crystal & case & theory & remark & result \\
\hline
aqueous silicon–hydrogen bond oxidation in the Si(SiH3)3–H cluster model of Si with H2O2 as the oxidizer & with 2 extra explicit solvent waters and 1 molar etchant, an alternative (concerted oxidation) to the lowest-lying pathway found & DLPNO-CCSD(T)/CBS//B3LYP-D4 plus ωB97M-V/SMD solvation & this method missed its lab check; a closed shell was kept, though an open one is lower & activation free energy at 25 °C (largest rise from the reactants or any earlier minimum) 142.1 kJ mol⁻¹ \\
amorphous InZnO_x (In/Zn = 1/2) & In atom (neighbours O at 2.11, 2.11, 2.18, 2.18, 2.19 and 2.27 Å; nearest metal Zn at 3.10 Å), defect-free, melt-quenched sample 3 & HSE06 ΔSCF on r2SCAN geometries & not checked against measurements; a learned potential made the glass & In 3d core-level binding energy shift relative to the In average in the defect-free film -0.49 eV \\
dissociation of adsorbed SiH2I2 into adsorbed SiHI2 and H on the Cl-covered, Si-terminated Mo3Si(110) surface (8.9 Cl nm⁻²) & simulation cell of 1.35 nm² in the surface plane & harmonic transition-state theory on r2SCAN+rVV10//rev-vdW-DF2 & the same calculation in rev-vdW-DF2 missed its lab check on clean surfaces' barriers; the surface itself rearranges; the barrier may be too high, as the path starts above the reactants' lowest state; the layer rearranges into a higher form than its reference, and a lower one may exist & log10 of the reverse rate coefficient in s⁻¹ per surface site at 300 °C, for unit coverages of the reacting species -4.3 \\
gaseous BMe2(dmae)⁺ & doublet, in loosely held pieces, cation of: (2-dimethylaminoethoxy)dimethylborane & ωB97X-D3(BJ) & - & q_Hirshfeld(B) 0.26 e; spin population (Hirshfeld) of the boron atom 0.02 \\
amorphous GaZnO_x (Ga/Zn = 1/1) & H atom (neighbours Zn at 1.64 Å (which has 3 O), Ga at 1.77 Å (4 O); nearest O at 2.46 and 2.48 Å) at interstitial H (charge -1; as H on metal; nearest metals Zn at 1.6 Å, Ga at 1.8 Å, Zn at 2.4 Å, Ga at 3.0 Å and Zn at 3.1 Å) & LAK on r2SCAN geometries & such values missed their lab check, which had only other elements; a learned potential made the glass; usually not the lowest form at this charge & ²H quadrupole coupling constant C_Q 0.056 MHz; EFG tensor asymmetry 0.53 \\
hydroxylated monoclinic HfO2(-111), with 2.3 terminal OH and 2.3 bridging OH per nm² & reaction O-Zr(NMe2)3* + H2O → O-Zr(NMe2)2(OH)* + HNMe2 (co-reactant's ligand exchange; following O-H* + Zr(NMe2)4 → O-Zr(NMe2)3* + HNMe2; the grafted Zr is bonded to two O of the surface), 1.31 nm² cell & ωB97M-V//r2SCAN+rVV10 & r2SCAN+rVV10 missed its lab check on barriers; the barrier may be largely the molecule's release from another site & E_a from the adsorbed state 1.47 eV; TS energy vs. separated reactants 0.13 eV; reverse reaction barrier relative to the adsorbed product state 1.37 eV \\
InSb (space group F-43m) doped with 4.5×10²⁰ cm⁻³ Bi occupying 3.12% of the Sb sublattice & neutral impurity under periodic boundary conditions, site-symmetry group -43m, cell constrained to the undoped r2SCAN+rVV10 lattice & r²SCAN & not checked against measurements & mean Bi nearest-neighbour bond length 2.876 angstrom; displacement of the Bi atom from its ideal lattice site 0.00 angstrom; ⟨d_NN⟩ of the replaced atom in the pure host 2.824 angstrom \\
elementary step Ni(CH2CHCH2)2* → Ni(CH2CHCH2)* + CH2CHCH2* on NiSi(111) (Ni/Si termination) precovered with 5.2 CH3 per nm² & simulation cell of 1.16 nm² in the surface plane & harmonic transition-state theory on r2SCAN+rVV10//rev-vdW-DF2 & the same calculation in rev-vdW-DF2 missed its lab check on clean surfaces' barriers; the saddle has no imaginary mode on a rigid slab; the surface itself rearranges; the layer rearranges into a higher form than its reference, and a lower one may exist; getting through the layer probably has a higher barrier; the saddle is mainly another motion than the bond's breaking; may be too fast, as any rise to the separated fragments isn't counted & log10(k_f/s⁻¹) at 200 °C 7.1; log10(k_f/s⁻¹) at 300 °C 7.4; log10(k_f/s⁻¹) at 400 °C 7.7; base-10 logarithm of the reaction probability per incident gas molecule at 300 °C, if not blocked by the layer -4.6 \\